DFT results

zinc-blende ZnSe (F-43m) by r²SCAN → r2SCAN high-frequency relative permittivity 6.41; vs measured: electronic permittivity = 5.8
Ba3AsI3 (P21/m) by r²SCAN+rVV10 → formation energy -1.9 eV atom⁻¹
SrCo₃O₆ (No. 162) by r²SCAN → average volume per atom 12 Å^3/atom
ordered SnSe₀.₅S₁.₅ (No. 6) by r²SCAN+rVV10 → calculated isolated monolayer bandgap 1.44 eV
KAsO₂ (No. 72) by DD-r²SCANH with spin-orbit coupling → calculated electronic band gap 6.3 eV
Tl₂TeSe₄ (No. 31) by a learned potential, quasi-harmonic to first order, on a structure that the potential relaxed and DFT didn't → average linear thermal expansion coefficient at room temperature (machine-learning potential) 26.3 ×10⁻⁶ K⁻¹, Grüneisen γ (300 K, ML potential) 1.43, MLIP-predicted isochoric thermal pressure coefficient at room temperature 2.00 MPa/K, lattice thermal expansion coefficient (1/a)(da/dT) at room temperature with an ML potential 25.9 ×10⁻⁶ K⁻¹, linear thermal expansion coefficient along the b axis at room temperature from a machine-learned potential 37.2 ×10⁻⁶ K⁻¹, MLIP-predicted c-axis CTE at room temperature 15.7 ×10⁻⁶ K⁻¹
Ti4Nb2C3Cl6 (C2/m) by r²SCAN+D4 → average volume per atom 16 Å^3/atom
Ba₅Mn₂Sn₂Te₃ (No. 139) by r²SCAN → net magnetic moment μ 0.0 μ_B/atom
Ba₂CuO₂Cl₂ (No. 139) by r²SCAN+rVV10 → formation energy -2.4 eV atom⁻¹
CoF₃ (No. 15) by r²SCANh → calculated direct gap Eg^dir 2.96 eV, mass density 4.03 g/cc; vs measured: CoF3 (phase not stated): density = 3.88 g/cm³ (hexagonal crystals)
Li₂AuO₂ (No. 12) by r²SCAN → average volume per atom 11 Å^3/atom
Ba2PbO (I4/mcm) by PBE → average volume per atom 35 Å^3/atom